Simulation summary

Y6B7F6 (C2/m) | r2SCAN+rVV10 | minimum principal-axis plasma energy ħω_p,min: 0.76 eV | solar absorptivity of a planar surface: 60 % | −ε<sub>1</sub>/ε<sub>2</sub> at 633 nm: 0.00 | reflectance (633 nm): 22 % | light transmittance τ<sub>v</sub> of a layer of thickness 10 nm under daylight illumination: 66 % | reflectivity difference ΔR between polarisations at λ = 633 nm: 6 points